{"compound": "KVS2O8(100)", "space_group": "C2/m", "system": "top layer O, then O", "method": "r2SCAN+U", "tensile surface stress averaged over directions [N/m]": 0.5}
{"compound": "Rb4P21I", "space_group": "Cmcm", "system": "(110) surface, ending in half a plane of P over I, from the bulk band edges", "method": "HSE06", "electron affinity [eV]": 3.22}